Calculated properties

* amorphous Ta2O5 with 4.7 OH per nm², carrying the product of O-H* + Ru(dmbd)(CO)3 → O-Ru(CO)3(dmbd·H)*, H2 adsorbed, in-plane cell area 1.27 nm², pressure of the gas 10 Pa: transition-state theory on HSE06-D3(BJ)//r2SCAN+rVV10 (remark: not checked against measurements; one patch of a glass that a learned potential made; the precursor's own reaction is doubtful; the slab has a lower form) log10 of the equilibrium fractional coverage by the intact molecule at 250 °C, ignoring reactions -7.0
* clean (110) facet of W, Mo(C6H6)2 adsorbed on a full inhibitor layer of acetic acid (bound by AcOH → C2H3O2* + ½ H2; 7.4 per nm²), in-plane cell area 1.48 nm², pressure of the gas 10 Pa: transition-state theory on r2SCAN+rVV10 (remark: not checked against measurements; a structure isn't fully relaxed; with estimated vibrations) log10 of the equilibrium fractional coverage by the intact molecule at 250 °C, ignoring reactions -9.0
* bare TiN(100), butylamine adsorbed, 1.16 nm² cell, gas at 10 Pa: transition-state theory on r2SCAN+rVV10 (remark: not checked against measurements) log10 of the equilibrium fractional coverage by the intact molecule at 250 °C, ignoring reactions -1.6
* clean (0001) facet of Ru, tetrakis(dimethylamido)hafnium adsorbed on a full inhibitor layer of HCOOH (bound by HCOOH → CHO2* + ½ H2; 7.6 per nm²), in-plane cell area 1.57 nm², pressure of the gas 10 Pa: transition-state theory on r2SCAN+rVV10 (remark: not checked against measurements; with estimated vibrations) log10 of the equilibrium fractional coverage by the intact molecule at 250 °C, ignoring reactions -6.6
* a-TiO₂ (4.1 OH/nm²), TiCl4 adsorbed on a full inhibitor layer of bis(dimethylamino)dimethylsilane (bound by SiMe2(NMe2)2 + H* → SiC4H12N* + C2H7N; 2.0 per nm²), in-plane cell area 1.46 nm², pressure of the gas 10 Pa: transition-state theory on HSE06-D3(BJ)//r2SCAN+rVV10 (remark: not checked against measurements; one patch of a glass that a learned potential made; with estimated vibrations) log10 of the equilibrium fractional coverage by the intact molecule at 250 °C, ignoring reactions -5.7
* amorphous WO₃ with 4.1 OH/nm² (model of the native oxide on W), butanal adsorbed, in-plane cell area 1.46 nm², pressure of the gas 10 Pa: transition-state theory on optB88-vdW//r2SCAN+rVV10 (remark: not checked against measurements; one patch of a glass that a learned potential made) log10 of the equilibrium fractional coverage by the intact molecule at 250 °C, ignoring reactions -2.7
* a-SiO₂ (4.1 OH/nm²), tetrakis(ethylmethylamido)hafnium adsorbed on a full inhibitor layer of (dimethylamino)trimethylsilane (bound by SiMe3(NMe2) + H* → SiC3H9* + C2H7N; 2.8 per nm²), in-plane cell area 1.45 nm², pressure of the gas 10 Pa: transition-state theory on optB88-vdW//r2SCAN+rVV10 (remark: not checked against measurements; one patch of a glass that a learned potential made; the slab has a lower form; with estimated vibrations) log10 of the equilibrium fractional coverage by the intact molecule at 250 °C, ignoring reactions -7.2
* a-Si₃N₄ with an areal density of 4.3 per nm² for NH₂ and 4.3 per nm² for NH, bis(cyclopentadienyl)dihydridomolybdenum adsorbed, in-plane cell area 1.16 nm², pressure of the gas 10 Pa: transition-state theory on HSE06-D3(BJ)//r2SCAN+rVV10 (remark: not checked against measurements; one patch of a glass that a learned potential made; the slab has a lower form) log10 of the equilibrium fractional coverage by the intact molecule at 250 °C, ignoring reactions -4.6